LDA predicts that Cu6AuSn [P-6m2, No. 187] has a volume of 12.9 Å³ per atom.

r2SCAN predicts that FeCoPtNi [Pmmm, No. 47] (+1% isotropic strain within the (001) plane) has a density of states within about 0.2 eV of the Fermi level of 0.510 states/eV per atom, a spin polarisation near the Fermi level of -44.07 % and a largest spin moment on one atom of 3.147 μB.